{"compound": "amorphous InGaZnO4 of low density (5.53 g/cm³)", "system": "O atom (of a hydroxyl; neighbours In at 2.19 Å (which has 6 O), In at 2.20 Å (6 O); H at 0.965 Å; 0.97 Å from the defect) at interstitial H (charge +1; as a hydroxyl; nearest metals In at 2.7 Å, In at 2.7 Å, Ga at 2.9 Å, In at 3.6 Å and Ga at 4.0 Å)", "method": "LAK with a full core hole on r²SCAN geometries", "remark": "such values missed their lab check; a learned potential made the glass", "O K-edge XAS onset shift vs. the same atom in the defect-free structure [eV]": 1.45, "O K-edge NEXAFS centroid shift referenced to the same atom without the defect [eV]": 0.72}